Calculated properties

reaction Al(N(CH3)2)2* → Al(N(CH3)2)* + N(CH3)2* on Al-terminated θ-CuAl2(001) precovered with 13.7 O per nm², 1.46 nm² cell / rev-vdW-DF2 (remark: the layer has a lower arrangement that the search missed; the saddle has no imaginary mode on a rigid slab; the surface itself rearranges; the layer rearranges into a lower form than its reference; may include a further rebuilding of the surface) / Al-N distance in the transition state (breaking bond): 2.59 Å / net Bader charge on the adsorbate in the transition state: 0.93 e
Al(N(CH3)2)3* decomposition to Al(N(CH3)2)2* and N(CH3)2* on the Al/Ir-terminated (110) surface of IrAl / rev-vdW-DF2 / Al-N distance in the transition state (breaking bond): 2.47 Å / magnitude of the transition state's imaginary frequency (rigid slab): 173 cm-1 / net Bader charge on the adsorbate in the transition state: 0.19 e / zero-point correction to the forward barrier: 0.01 eV
Al(N(CH3)2)3I* → Al(N(CH3)2)2I* + N(CH3)2* on the Al/Sc-terminated Al3Sc(111) surface / rev-vdW-DF2 / Al-N distance in the transition state (breaking bond): 2.59 Å / magnitude of the transition state's imaginary frequency (rigid slab): 132 cm-1 / net Bader charge on the adsorbate in the transition state: -1.29 e / zero-point correction to the forward barrier: -0.09 eV
Al/Ni-terminated NiAl(110): Al(Me-amd)(CH3)* -> Al(CH3)* + Me-amd*, Me-amd: N,N'-dimethylacetamidinate / rev-vdW-DF2 (remark: DFT didn't follow the whole path) / Al-N distance in the transition state (breaking bond): 3.64 Å / magnitude of the transition state's imaginary frequency (rigid slab): 15 cm-1 / net Bader charge on the adsorbate in the transition state: 0.00 e / zero-point correction to the forward barrier: 0.00 eV
the reaction Al(CH3CH(CH2)CH3)2(iPr-amd)* → Al(CH3CH(CH2)CH3)2* + iPr-amd* on Al/Co-terminated CoAl(110), iPr-amd: N,N'-diisopropylacetamidinate / rev-vdW-DF2 / Al-N distance in the transition state (breaking bond): 2.48 Å / magnitude of the transition state's imaginary frequency (rigid slab): 72 cm-1 / net Bader charge on the adsorbate in the transition state: -0.29 e / zero-point correction to the forward barrier: 0.04 eV